First-principles data

Compound	Case	Theory	Remark	Lowest segregation energy, referenced to a substitutional site in bulk Mo (negative values favour segregation) [eV]
Ir solute at the Σ13 (510)/[001] symmetrical tilt grain boundary of bcc Mo	one solute atom per 0.76 nm²	DFT-r2SCAN	this method missed its lab check	-1.03